Relaxed structures from a DFT study of interstitial C near the interface of SiO2 on 4H-SiC(1-100)

They can include metastable forms and reference structures, such as a clean host or a free molecule. Learned potentials proposed many of the starting structures, and made any amorphous part.

A periodic cell (C81H4O69Si112, charge -2), relaxed in HSE06:
266
Lattice="12.3112 0 0 0 10.0772 0 -0.1149 0.7693 25.09" pbc="T T T"
Si 7.654 5.169 0.196
Si 4.56 5.28 0.187
C 7.798 7.072 0.215
C 4.643 7.194 0.168
H 3.074 10.026 0.185
Si 1.512 5.298 0.336
C 1.527 7.188 0.254
Si 10.782 5.144 0.368
C 10.776 7.036 0.376
Si 6.131 2.69 1.149
Si 3.062 2.784 1.132
C 9.184 4.539 1.133
C 6.107 4.576 1.057
Si 3.094 7.761 1.15
Si 6.202 7.769 1.073
Si 0.019 2.648 1.171
Si 9.22 2.694 1.237
C 0.022 4.536 1.185
C 3.069 4.678 1.193
Si 0.003 7.76 1.198
Si 9.25 7.754 1.216
C 3.08 9.629 1.208
C 9.228 9.65 1.194
C 12.27 9.638 1.207
C 6.204 9.653 1.173
Si 4.628 0.201 2.036
C 1.566 2.085 2.03
C 4.585 2.1 2.003
Si 1.537 0.192 2.056
Si 7.7 0.187 2.105
Si 10.759 0.184 2.111
C 7.667 2.083 2.067
C 10.779 2.078 2.073
Si 6.144 5.213 2.885
Si 9.214 5.207 2.926
C 0.01 7.097 2.947
C 3.09 7.134 2.925
C 6.184 7.112 2.86
Si 0.006 5.197 2.962
Si 3.081 5.247 2.961
C 9.244 7.103 2.956
Si 1.551 2.701 3.818
Si 4.605 2.704 3.802
Si 7.684 2.7 3.831
Si 10.779 2.697 3.839
C 1.546 4.591 3.842
C 4.621 4.595 3.806
C 7.677 4.588 3.8
C 10.761 4.585 3.816
Si 1.548 7.742 3.836
Si 4.639 7.747 3.796
Si 7.699 7.73 3.824
Si 10.784 7.726 3.85
C 1.537 9.629 3.822
C 4.63 9.636 3.806
C 7.703 9.617 3.848
C 10.773 9.615 3.856
Si 0.007 0.177 4.73
Si 3.083 0.178 4.707
Si 6.158 0.181 4.716
Si 9.238 0.175 4.74
C 0.012 2.074 4.695
C 3.079 2.074 4.689
C 6.144 2.074 4.68
C 9.233 2.071 4.694
Si 1.539 5.218 5.625
Si 4.622 5.219 5.593
Si 7.691 5.217 5.593
Si 10.77 5.215 5.605
C 1.545 7.112 5.604
C 4.631 7.116 5.569
C 7.701 7.109 5.587
C 10.782 7.106 5.609
Si 0.008 2.694 6.478
Si 3.076 2.695 6.471
Si 6.153 2.693 6.46
Si 9.241 2.693 6.473
C -0.009 4.585 6.492
C 3.085 4.587 6.486
C 6.154 4.582 6.459
C 9.235 4.584 6.473
Si 0.004 7.732 6.512
Si 3.091 7.734 6.489
Si 6.166 7.737 6.48
Si 9.241 7.732 6.497
C 0.008 9.619 6.49
C 3.08 9.621 6.472
C 6.163 9.623 6.472
C 9.247 9.619 6.493
C 1.54 2.069 7.347
C 4.615 2.069 7.311
C 7.698 2.068 7.316
C 10.784 2.072 7.334
Si 1.543 10.253 7.385
Si 4.62 10.254 7.359
Si 7.706 10.253 7.371
Si 10.787 10.252 7.394
Si 6.156 5.211 8.242
C 6.173 7.104 8.234
Si -0.018 5.21 8.292
Si 3.085 5.21 8.286
Si 9.238 5.213 8.269
C -0.002 7.103 8.28
C 3.092 7.106 8.259
C 9.243 7.105 8.258
Si 1.534 2.673 9.143
Si 4.614 2.693 9.086
Si 7.707 2.686 9.097
Si 10.785 2.692 9.124
C 1.522 4.571 9.137
C 4.639 4.584 9.147
C 7.691 4.58 9.094
Si 4.65 7.726 9.143
Si 7.706 7.734 9.148
C 4.627 9.609 9.106
C 7.715 9.616 9.127
C 10.753 4.587 9.198
Si 1.547 7.733 9.159
Si 10.765 7.724 9.188
C 1.54 9.618 9.152
C 10.794 9.609 9.155
C 3.099 2.056 9.949
C 6.146 2.062 9.892
C 9.258 2.054 9.923
C -0.015 2.076 10.012
Si 3.098 10.241 10.022
Si 6.166 10.264 9.983
Si 9.256 10.257 10.034
Si 0.007 10.256 10.085
Si 1.518 5.205 10.914
Si 7.674 5.209 10.867
C 1.55 7.103 10.921
C 4.688 7.092 10.911
C 7.706 7.112 10.915
Si 4.678 5.19 10.969
Si 10.735 5.204 11.04
C 10.742 7.101 10.983
Si 6.202 2.628 11.667
Si 9.214 2.611 11.722
Si 3.034 2.661 11.745
C 3.07 4.565 11.72
C 6.17 9.658 11.729
Si 0.039 2.668 11.847
C 6.231 4.527 11.838
C 9.129 4.497 11.8
Si -0.001 7.725 11.808
Si 3.141 7.694 11.768
Si 6.195 7.804 11.799
C 3.123 9.562 11.779
C 9.272 9.641 11.81
C -0.012 4.593 11.901
Si 9.203 7.787 11.851
C 0.007 9.579 11.879
C 7.7 2.039 12.443
C 1.565 1.972 12.504
C 4.615 2.08 12.539
C 10.763 2.045 12.616
Si 1.603 10.263 12.646
Si 4.645 10.277 12.632
Si 7.702 10.361 12.612
Si 10.79 10.266 12.765
O 8.694 4.698 13.189
O 3.289 6.91 13.214
O -0.03 7.028 13.299
Si 3.05 5.302 13.402
O 6.372 7.521 13.424
O 8.967 7.476 13.471
H 10.672 2.462 13.625
Si 7.099 4.343 13.571
Si 0.141 5.43 13.59
H 4.684 9.821 14.037
Si 4.765 2.935 14.132
O 1.802 9.593 14.137
O 7.664 9.69 14.121
O 4.164 4.482 14.236
O 1.632 5.166 14.156
Si 7.665 8.072 14.284
O 6.347 3.118 14.412
O 10.797 9.833 14.365
C 0.682 1.953 14.789
O 11.458 5.037 14.817
O 6.876 5.384 14.835
O 1.229 2.802 15.299
O 4.054 2.189 15.376
Si 1.771 9.003 15.613
O 2.772 7.729 15.777
O 7.67 7.862 15.905
Si 11.184 9.47 15.889
O 0.239 8.596 15.966
Si 6.157 5.237 16.281
Si 11.317 4.695 16.384
O 5.122 6.486 16.41
O 10.948 3.13 16.573
O 9.977 8.7 16.623
O 2.293 10.131 16.682
Si 4.135 2.915 16.821
O 5.405 3.894 16.824
Si 4.013 7.56 16.804
O 11.457 0.644 16.879
O 10.087 5.498 17.045
O 4.635 9.07 17.042
O 2.9 3.887 17.168
O 0.396 4.946 17.218
Si 8.513 8.382 17.206
O 7.373 5.241 17.325
Si 11.63 2.057 17.563
Si 3.601 10.202 17.637
O 4.187 1.624 17.822
O 0.849 2.455 17.921
Si 1.485 3.946 17.903
Si 8.776 5.561 17.99
O 7.799 9.67 17.966
O 3.333 7.14 18.225
O 8.651 7.169 18.319
O 10.929 2.148 19.01
O 3.211 9.661 19.125
O 8.919 4.413 19.163
O 1.805 4.398 19.423
Si 3.355 8.093 19.526
Si 8.027 10.243 19.491
O 9.59 9.825 19.661
O 7.899 1.829 19.779
O 4.809 7.867 20.186
Si 8.557 3.298 20.311
O 2.087 7.699 20.43
O 11.711 8.227 20.381
O 7.019 9.37 20.477
Si 11.24 2.215 20.591
Si 10.672 9.425 20.779
Si 1.195 4.388 20.905
O 0.157 3.155 21.047
O 11.51 0.701 21.113
O 0.415 5.806 21.093
Si 0.641 7.41 21.071
Si 6.121 8.126 21.076
O 9.868 2.852 21.165
O 6.939 6.73 21.245
O 7.749 4.229 21.414
O 2.428 4.159 21.969
O 9.686 8.992 21.975
Si 7.794 5.683 22.157
O 9.243 6.443 22.351
O 0.67 7.938 22.584
O 5.531 8.38 22.554
Si 9.393 7.896 23.086
O 2.974 8.99 23.144
Si 2.76 4.522 23.509
Si 4.51 8.946 23.642
O 7.325 5.495 23.713
Si 1.447 8.811 23.672
O 0.806 10.32 23.711
O 4.112 5.429 23.763
O 4.995 10.512 23.764
O 7.68 0.901 23.881
O 10.527 0.868 23.918
O 1.48 5.436 23.926
O 8.029 8.243 23.934
H 10.719 5.505 24.044
O 10.673 8.108 24.06
Si 12.014 1.042 24.59
Si 6.208 1.122 24.579
Si 9.103 1.205 24.625
O 2.885 3.272 24.572
O -0.063 2.658 24.778
O 5.996 2.729 24.756
O 9.114 2.825 24.825

A periodic cell (C81H4O69Si112, charge -2), relaxed in HSE06:
266
Lattice="12.3112 0 0 0 10.0772 0 -0.1149 0.7693 25.09" pbc="T T T"
Si 7.65 5.167 0.195
Si 4.554 5.279 0.186
C 7.793 7.072 0.212
C 4.637 7.193 0.166
H 3.067 10.026 0.185
Si 1.506 5.296 0.333
C 1.52 7.186 0.254
Si 10.775 5.144 0.371
C 10.77 7.036 0.381
Si 3.055 2.785 1.13
C 9.177 4.539 1.138
C 6.102 4.576 1.058
Si 3.087 7.761 1.146
Si 6.195 7.769 1.071
Si 0.012 2.648 1.173
Si 6.125 2.69 1.152
Si 9.212 2.694 1.241
C 0.016 4.535 1.187
C 3.062 4.678 1.194
Si -0.003 7.759 1.2
Si 9.242 7.754 1.217
C 3.073 9.629 1.209
C 12.263 9.638 1.208
C 6.197 9.653 1.175
C 9.22 9.65 1.196
Si 4.621 0.201 2.037
C 1.559 2.085 2.032
C 4.578 2.1 2.007
Si 1.529 0.192 2.055
Si 7.693 0.187 2.107
Si 10.751 0.184 2.112
C 7.66 2.084 2.074
C 10.771 2.079 2.077
Si 6.137 5.214 2.887
Si 9.205 5.208 2.929
C 3.082 7.135 2.925
C 6.177 7.113 2.86
Si -0.003 5.198 2.962
Si 3.072 5.248 2.962
C 0.001 7.098 2.95
C 9.234 7.104 2.958
Si 1.542 2.703 3.82
Si 4.597 2.706 3.805
Si 7.677 2.702 3.838
Si 10.77 2.699 3.842
C 1.537 4.593 3.845
C 4.612 4.597 3.808
C 7.669 4.59 3.806
C 10.753 4.587 3.82
Si 1.54 7.743 3.836
Si 4.631 7.749 3.796
Si 7.69 7.731 3.826
C 1.528 9.631 3.824
C 4.623 9.637 3.808
Si 10.774 7.727 3.85
C 7.695 9.619 3.853
C 10.763 9.617 3.858
Si -0.003 0.18 4.73
Si 3.075 0.18 4.707
Si 6.15 0.183 4.72
Si 9.23 0.177 4.744
C 0.002 2.077 4.7
C 3.07 2.076 4.693
C 6.136 2.076 4.687
C 9.227 2.074 4.707
Si 1.527 5.221 5.627
Si 4.612 5.221 5.595
Si 7.682 5.219 5.599
Si 10.759 5.218 5.609
C 1.535 7.115 5.606
C 4.622 7.118 5.571
C 7.69 7.111 5.591
C 10.77 7.109 5.61
Si -0.006 2.699 6.481
Si 3.067 2.699 6.474
Si 6.146 2.696 6.467
Si 9.234 2.696 6.489
C -0.022 4.589 6.499
C 3.073 4.591 6.489
C 6.143 4.585 6.465
C 9.227 4.587 6.481
Si -0.008 7.734 6.509
Si 3.081 7.737 6.489
Si 6.156 7.739 6.483
Si 9.23 7.735 6.5
C -0.004 9.622 6.491
C 3.071 9.625 6.473
C 6.155 9.626 6.478
C 9.237 9.623 6.5
C 1.524 2.073 7.347
C 4.605 2.072 7.317
C 7.69 2.072 7.33
C 10.782 2.077 7.36
Si 1.532 10.256 7.379
Si 4.612 10.257 7.362
Si 7.696 10.258 7.38
Si 10.777 10.256 7.399
Si 6.144 5.213 8.249
C 6.162 7.108 8.238
Si -0.036 5.216 8.299
Si 3.072 5.215 8.286
Si 9.224 5.215 8.278
C -0.018 7.107 8.279
C 3.08 7.111 8.26
C 9.23 7.109 8.261
Si 1.516 2.687 9.133
Si 4.612 2.697 9.09
Si 7.697 2.69 9.116
C 1.507 4.579 9.143
C 7.678 4.584 9.101
Si 4.639 7.729 9.145
C 1.527 9.622 9.145
C 4.618 9.614 9.111
C 7.706 9.62 9.136
Si 10.78 2.698 9.157
C 4.618 4.587 9.15
C 10.738 4.591 9.218
Si 1.532 7.735 9.151
Si 7.693 7.738 9.156
Si 10.75 7.728 9.188
C 10.783 9.616 9.162
C 3.07 2.056 9.924
C 6.137 2.069 9.912
C 9.253 2.061 9.95
Si 3.085 10.239 10.009
Si 6.159 10.271 9.997
Si 9.243 10.264 10.049
C 0.002 2.084 10.065
Si -0.001 10.259 10.078
Si 1.5 5.216 10.923
Si 7.646 5.21 10.878
C 1.529 7.111 10.913
C 4.671 7.1 10.912
C 7.692 7.115 10.92
Si 4.658 5.199 10.973
C 10.727 7.11 10.98
Si 10.698 5.211 11.064
Si 6.176 2.63 11.713
Si 3.07 2.683 11.676
C 3.048 4.581 11.745
C 6.156 9.65 11.737
Si 9.189 2.616 11.759
C 6.194 4.541 11.824
C 9.084 4.499 11.836
Si -0.018 7.741 11.795
Si 3.12 7.704 11.753
Si 6.184 7.8 11.811
C 3.094 9.573 11.774
C 9.265 9.641 11.82
Si 0.005 2.703 11.897
C -0.032 4.612 11.92
Si 9.19 7.787 11.855
C 0.009 9.605 11.87
C 7.683 2.022 12.464
C 4.581 2.064 12.496
C 1.605 2.037 12.624
Si 4.631 10.286 12.624
Si 7.685 10.352 12.629
C 10.752 2.05 12.657
Si 1.596 10.24 12.668
Si 10.779 10.268 12.767
O 8.597 4.686 13.205
O 3.253 6.955 13.205
O 12.241 7.073 13.29
Si 3.022 5.352 13.445
O 6.372 7.507 13.433
O 8.972 7.464 13.47
Si 6.967 4.348 13.592
Si 0.104 5.479 13.6
H 10.67 2.452 13.675
C 2.162 2.568 13.992
H 4.65 9.825 14.027
Si 4.402 2.939 14.133
O 7.666 9.668 14.129
O 1.587 5.256 14.172
O 1.76 9.707 14.196
O 6.099 3.162 14.3
O 4.128 4.607 14.333
Si 7.671 8.051 14.295
O 10.86 9.822 14.353
O 11.412 5.081 14.803
O 6.865 5.375 14.873
O 1.429 2.561 14.955
O 4.209 2.106 15.527
O 2.85 7.796 15.746
Si 1.807 9.042 15.654
O 7.707 7.85 15.913
Si 11.234 9.442 15.879
O 0.285 8.559 15.968
Si 6.172 5.24 16.329
Si 11.358 4.692 16.365
O 11.018 3.12 16.508
O 5.154 6.508 16.476
O 10.012 8.713 16.619
O 11.555 0.644 16.798
Si 4.046 7.595 16.828
O 2.313 10.134 16.753
Si 4.223 2.903 16.909
O 5.485 3.896 16.932
O 0.46 4.948 17.149
O 10.149 5.478 17.081
O 4.663 9.099 17.116
O 2.991 3.92 17.167
Si 8.551 8.378 17.211
O 7.423 5.289 17.331
Si 11.729 2.054 17.482
Si 3.62 10.227 17.714
O 0.942 2.458 17.818
Si 1.553 3.956 17.844
O 4.195 1.645 17.963
Si 8.825 5.567 18.001
O 7.822 9.662 17.961
O 3.297 7.168 18.214
O 8.722 7.179 18.331
O 11.034 2.121 18.944
O 8.941 4.407 19.165
O 3.215 9.659 19.192
O 1.809 4.397 19.388
Si 3.354 8.081 19.541
Si 8.037 10.233 19.488
O 9.602 9.822 19.661
O 7.909 1.818 19.776
O 4.818 7.826 20.175
Si 8.583 3.284 20.3
O 11.716 8.202 20.375
Si 11.29 2.188 20.532
O 2.099 7.668 20.455
O 7.027 9.35 20.469
Si 10.689 9.411 20.77
Si 1.214 4.375 20.873
O 0.197 3.126 21.02
O 11.544 0.68 21.083
O 9.914 2.819 21.104
O 0.417 5.782 21.086
Si 0.642 7.386 21.073
Si 6.125 8.106 21.067
O 6.946 6.712 21.252
O 7.794 4.21 21.425
O 2.439 4.163 21.956
O 9.704 8.991 21.974
Si 7.811 5.67 22.158
O 9.253 6.442 22.356
O 5.524 8.376 22.542
O 0.661 7.924 22.585
Si 9.398 7.899 23.084
O 2.967 8.986 23.144
Si 2.756 4.52 23.5
Si 4.505 8.941 23.633
O 7.334 5.485 23.714
Si 1.437 8.804 23.667
O 0.796 10.313 23.711
O 4.108 5.428 23.765
O 4.992 10.506 23.763
O 7.674 0.901 23.883
O 10.519 0.869 23.919
O 1.477 5.431 23.924
O 8.03 8.244 23.931
H 10.711 5.504 24.048
O 10.672 8.111 24.066
Si 12.007 1.039 24.588
Si 6.201 1.12 24.579
Si 9.096 1.206 24.627
O 2.88 3.272 24.571
O -0.07 2.656 24.781
O 5.989 2.727 24.761
O 9.106 2.826 24.829
